Ru₅Cr₈(101̄1) [R3̄m, no. 166], 11.8 Å thin film by r²SCAN -> average nearest-neighbor distance 2.353 Å, vertical distance between the film's topmost and bottommost nuclei 11.01 Å, minimum distance between any two atoms 2.178 Å
CuLaCa₂ [P4mm, no. 99], Au_Cu center, 1 out of 8 by HSE -> average DOS within approximately ±0.4 eV of the Fermi level 0.906 states/eV per atom
alpha-Li₂O, Zr_Li center, 1 out of 32 by r²SCAN (remark: doubtful: it includes the strain energy of another functional's geometry) -> ΔE_sub 6.89 eV
BiCuS₂(100) [Fdd2, no. 43], 9.5 Å thin film by GGA-PBEsol -> EA 3.75 eV
Co₃Fe₂Mn(100) [Cmmm, no. 65], 8.3 Å thin film by r²SCAN -> net magnetic moment μ 2.52 μB/atom
LaCaAsSe [R3m, no. 160] by SevenNet-l3i5 (machine-learned potential) -> C44 31.21 GPa, ν (Hill average) 0.280, v_L (polycrystal) 4.177 km s⁻¹, transverse elastic wave velocity in the polycrystal 2.308 km s⁻¹, Debye temperature derived from elastic moduli 250.9 K
Sc₄SeS₃ [P6₃/mmc, no. 194] by r²SCAN -> cell parameter a 3.701 Å, lattice constant c 24.70 Å
La4Y4Sc [I4/mmm] by OFR2 -> calculated bandgap 0.00 eV
InCu₈(100) [I4/mmm, no. 139], 11.6 Å thin film by r²SCAN -> electron work function 4.39 eV
gamma-InSe [R3m], Fe substituting for Se (site 1 of 2), 1 in 14 by r2SCAN+rVV10 -> cell parameter a 4.012 Å, lattice constant c 24.33 Å, average distance from the impurity site to the 3 nearest atoms 2.824 Å, volume change per atom -4.325 %
fluorite-type NiSi₂, Co_Si center, 1 out of 32 by BEEF-vdW -> average DOS within approximately ±0.4 eV of the Fermi level 0.312 states/eV per atom
Zn₃Ni₂Rh [P4/mmm, no. 123], Au_Ni center, 1 out of 8 by AM05 -> average DOS within approximately ±0.4 eV of the Fermi level 0.398 states/eV per atom
La₄BBrCl₄(100) [C2/m, no. 12], 8.6 Å thin film by r²SCAN -> average nearest-neighbor distance 2.824 Å, vertical distance between the film's topmost and bottommost nuclei 5.963 Å, minimum distance between any two atoms 2.622 Å
In₂Cu₁₇ [R3̄m, no. 166], Li_Cu center (14-fold site), 1 out of 34 by SevenNet-0 (machine-learned potential) -> ΔE_sub -0.49 eV
In₂ScY₂(100) [P4/mbm, no. 127], 15.6 Å thin film by BEEF-vdW -> electron work function 3.54 eV
1T-VSe2 [P-3m1], Ge substituting for Se, 1 in 18 by rVV10 -> ΔE_sub 1.53 eV
ZnSiN₂ [I4̄2d, no. 122], Cu_Zn center, 1 out of 10 by r²SCAN -> cell parameter a 4.449 Å, lattice constant c 8.254 Å, average distance from the impurity site to the 4 nearest atoms 2.032 Å, volume change per atom -0.161 %
RuTiK₂O₆ [Fm3̄m, no. 225] by SCAN+rVV10 -> average DOS within approximately ±0.4 eV of the Fermi level 0.423 states/eV per atom
Mo₂WNb [P4/mmm, no. 123], Hᵢ⁰ center, 32 atoms per supercell by GGA-PBEsol -> average DOS within approximately ±0.4 eV of the Fermi level 0.479 states/eV per atom
Mg₃S₂Se [Immm, no. 71], As_S center, 1 out of 18 by LDA -> calculated maximum bandgap in the neighbourhood of the Fermi energy 1.474 eV, calculated highest occupied to lowest unoccupied eigenvalue gap 0.000 eV
Sn₂Ti₆O(0001) [P3̄m1, no. 164], 18.9 Å thin film by GGA-PBEsol -> average DOS within approximately ±0.2 eV of the Fermi level 1.125 states/eV per atom
W₂S₃Se [P2₁/m, no. 11], 2D sheet, thickness 1 layer by r2SCAN+D3(BJ) -> E_form -0.80 eV atom⁻¹
Al₅PtRh₄ [P4/mmm, no. 123] by PET-OMat-S (machine-learned potential) (remark: without LO-TO splitting) -> top zone-centre optical mode 387 cm-1
OsRb₂Cl₄Br₂(101) [I4/mmm, no. 139], 11.6 Å thin film by LDA -> electron work function 5.33 eV
scheelite-type ZrGeO₄ by SevenNet-0 (machine-learned potential) -> E_form -2.54 eV atom⁻¹
W₃Nb₅(110) [P4/mmm, no. 123], 4.5 Å thin film by GGA-PBEsol -> calculated bandgap 0.00 eV
TaLaN₂O(010) [Pbcm, no. 57], 5.6 Å thin film by HISS -> ionization potential (IP) 5.38 eV
AgCsCl₂, (001) surface slab, thickness ~11 Å, Na replacing the outermost Ag atoms by GGA-PBEsol -> ionization potential (IP) 5.36 eV
Zn₂CdS₂Te [P3m1, no. 156], v_Zn⁰ center (next to 3 S and 1 Te), 24 atoms per supercell by r²SCAN -> calculated maximum bandgap in the neighbourhood of the Fermi energy 1.478 eV, calculated highest occupied to lowest unoccupied eigenvalue gap 0.000 eV
CdAlSbSe [R3m], (11-20) surface, 15.2 Å film by HSE -> calculated bandgap 1.70 eV
rocksalt InTe, Hf_In center, 1 out of 16 by MS-B86bl -> average DOS within approximately ±0.4 eV of the Fermi level 0.437 states/eV per atom
MoV₅ [P3̄m1, no. 164], W_V center (site 1 of 3), 1 out of 30 by r²SCAN -> average DOS within approximately ±0.4 eV of the Fermi level 1.309 states/eV per atom